At the MEAM (force field) level, L12 Ni$_{3}$Pd shows a volume of 12.1 A^3/atom. According to GGA-PBEsol, a (010)-oriented surface of NiTi martensite (6.0 Å slab) has an average nearest-neighbor distance ⟨d$_{NN}$⟩ of 2.426 Å, a vertical distance between the film's topmost and bottommost nuclei of 3.820 Å and a shortest interatomic distance of 2.418 Å. According to GGA-PBE, Mg substituting for Li in NiCu2Li (P4/mmm) (1 in 8) (remark: doubtful: it includes the strain energy of another functional's geometry) has a substitutional energy of -0.01 eV. According to GGA-PBE, the (010) surface of Al2PSb (Cm) (10.4 Å film) has a calculated minimum direct band gap of 0.895 eV. According to LDA, Bi$_{2}$MgTiZr$_{2}$ (Immm, no. 71) has a D(E) averaged from about 0.2 eV below to about 0.2 eV above E$_{F}$ of 0.677 states/eV per atom. At the GGA-PBE level, In3Al2As2Sb3 (Imm2) shows a unit cell dimension a of 4.437 Å, a b lattice parameter of 4.458 Å, a lattice parameter c of 31.44 Å, a ρ of 4.879 g/cm³, an average nearest-neighbor distance ⟨d$_{NN}$⟩ of 2.686 Å and a shortest interatomic distance of 2.567 Å. At the PET-MAD-S 1.6 (machine-learned potential) level, BiSb (P2$_{1}$/m, no. 11) shows a volume of 34.4 A^3/atom. According to GGA-PBEsol, a neutral tungsten vacancy in MgW (Cmmm, no. 65) (36-atom simulation cell, -1.5% equibiaxial strain parallel to (001)) has an average nearest-neighbor outward relaxation at the defect site of -0.032 Å and a largest host-atom relaxation distance of 0.221 Å. At the PBEsol+D3(BJ)-ATM level, a two-dimensional (2D) nanosheet of 1T-Te$_{2}$Ti (2-layer-thick film) shows a cleavage energy E$_{cl}$ of 0.97 J m-2. When CdSe (phase not stated) is measured, the ionisation energy is 6.62 eV (single crystal, (110) face, 1x1 surface). At the LDA level, a (110)-oriented surface of zinc-blende CdSe (10.9 Å slab) shows an IP of 5.80 eV. According to GGA-PBEsol, Co$_{2}$Fe$_{5}$MnNiPt (Pm, no. 6) has a volume of 11.5 A^3/atom. According to LDA, ordered GeS$_{0.2}$Te$_{0.8}$ (Cm, no. 8) has a shortest interatomic distance of 2.471 Å.